First-principles data

Pb₂Sn₂S₃Se (No. 166)
functional: PET-OMAD-S (machine-learned potential)
Hill shear modulus: 24.47 GPa
VRH Young's modulus: 63.57 GPa
C11: 84.66 GPa
C12: 28.27 GPa
C13: 45.13 GPa
C33: 68.31 GPa

RbAg₂H₃ (No. 71), on the lattice of RbNa2H3
functional: r²SCAN
near-Fermi-level density of states (DOS, window half-width ≈ 0.2 eV): 0.098 states/eV per atom